Simulation summary

## ordered W0.2Mo0.8Se2 (Cm, monoclinic)
rVV10 results
hole eff. mass (directional harmonic avg.): 0.938 mₑ

## Y2ScGaN4 (C2/m, monoclinic), neutral missing Y atom, 32-atom cell, from the pure elements
HSE results
remark: doubtful: it includes the strain energy of another functional's geometry
formation energy: 8.91 eV

## ZrPd5As (P4/mmm, tetragonal), neutral missing As atom, 28-atom cell, from the pure elements
r²SCAN results
formation energy: 1.27 eV

## BaAgAlH6 (F-43m), neutral Al interstitial, 36-atom cell, from the pure elements
GGA-PBEsol results
formation energy: 1.18 eV

## Zn5HgSe4Te2 (P31m, trigonal)
Stillinger-Weber (force field) results
Hill-averaged shear modulus GH: 29.68 GPa
isotropic Young's modulus in the Voigt–Reuss–Hill (VRH) scheme: 77.93 GPa
elastic stiffness coefficient c11: 112.9 GPa
elastic stiffness coefficient c12: 52.57 GPa
elastic stiffness coefficient c13: 44.89 GPa
elastic stiffness coefficient c33: 113.5 GPa

## Sc4Pt3Ag (R-3m, rhombohedral), Ta incorporated on the Sc sublattice (8-fold site), 1 in 16
r2SCAN+SOC results
density of electronic states g(E) within roughly 0.4 eV on either side of the Fermi level: 0.627 states/eV per atom

## orthorhombic silicon disulfide, Rh incorporated on the Si sublattice, 10% Rh
rVV10 results
a-axis lattice constant: 5.384 angstrom
unit-cell parameter b: 9.558 angstrom
c-axis lattice parameter: 5.739 angstrom
average nearest-neighbor distance at the 4-coordinate dopant site: 2.268 angstrom
volumetric strain based on volume per atom: 0.928 %

## MgCu2Se2 (R-3m, rhombohedral)
GGA-PBEsol results
Hill-averaged shear modulus GH: 30.71 GPa
isotropic Young's modulus in the Voigt–Reuss–Hill (VRH) scheme: 81.30 GPa
elastic stiffness coefficient c11: 115.6 GPa
elastic stiffness coefficient c12: 56.36 GPa
elastic stiffness coefficient c13: 44.60 GPa

## cesium hydride (P-6m2, hexagonal), neutral Li interstitial, 36-atom cell
HSE results
computed maximum bandgap in the neighbourhood of the Fermi energy: 3.450 eV
computed highest occupied to lowest unoccupied eigenvalue gap: 0.000 eV
observed: CsH (Fm-3m): band gap = 4.4 eV (at zero pressure)

## sodium hexachloromolybdate(III) (P-31c, trigonal)
DD-RSH-CAM results
computed maximum bandgap in the neighbourhood of the Fermi energy: 6.476 eV
computed highest occupied to lowest unoccupied eigenvalue gap: 6.476 eV
max. atomic spin moment ms: 2.397 μB

## ScHf4N4 (I4/m, tetragonal)
r²SCAN results
density of electronic states g(E) within roughly 0.4 eV on either side of the Fermi level: 0.331 states/eV per atom

## Pt8Sb (I4/mmm, tetragonal)
SevenNet-0 (machine-learned potential) results
cell volume per atom: 16.2 Å^3/atom

## CdGeTeO6 (11-20) (P312, trigonal), 10.1 Å film
GGA-PBEsol results
CBM depth below vacuum: 6.44 eV

## Co3IrSb4P4 (P1, triclinic)
sX-LDA results
computed electronic band gap: 0.00 eV

## Sn2Ge3C (11-20) (P3m1, trigonal), 7.9 Å film
r²SCAN results
E_vac − E_VBM: 4.47 eV

## ordered Bi2S2.5Se0.5 (C2/m, monoclinic)
PET-OMat-S+D3(BJ) (machine-learned potential) results
remark: without LO-TO splitting
highest-frequency Γ mode without LO–TO splitting: 273 cm^-1

## OsHBr6 (C2/m, monoclinic)
HSE06+D3 results
net spin moment: 0.38 μ_B/atom

## Rh (Fm-3m)
rMS-RPBEl results
density of electronic states g(E) within roughly 0.4 eV on either side of the Fermi level: 1.296 states/eV per atom

## ordered PbS0.625Se0.375 (P2/m, monoclinic), P incorporated on the Se sublattice (site 1 of 2), 1 in 6
AM05 results
remark: doubtful
total magnetic moment per cell: 0.130 μB
max. atomic spin moment ms: 0.019 μB

## Y5Rh2Pd (Fmmm, orthorhombic)
r²SCAN results
a-axis lattice constant: 10.57 angstrom
unit-cell parameter b: 10.57 angstrom
c-axis lattice parameter: 13.80 angstrom

## Na3VBr6 (100) (C2, monoclinic), 6.7 Å film
GGA-PBEsol results
remark: doubtful: the cells may differ in a second way, such as a distortion that only some of them made, so their differences needn't come from the stated change
E_surf: 0.14 J/m²

## FeAgCuO4 (Imma, orthorhombic), neutral missing Cu atom, 28-atom cell
r²SCAN results
density of electronic states g(E) within roughly 0.4 eV on either side of the Fermi level: 0.313 states/eV per atom
spin polarization around the Fermi energy: -41.51 %
total magnetic moment per cell: 11 μB
max. atomic spin moment ms: 2.303 μB

## CdZn7S6Se2 (P1, triclinic), Te incorporated on the Se sublattice (next to 4 Zn), 1 in 4
HSE results
computed maximum bandgap in the neighbourhood of the Fermi energy: 2.296 eV
computed highest occupied to lowest unoccupied eigenvalue gap: 2.296 eV

## rock-salt BaO (Fm-3m), Zr substituting for Ba, 1 in 16
GGA-PBEsol results
remark: doubtful
total magnetic moment per cell: 0.442 μB
max. atomic spin moment ms: 0.008 μB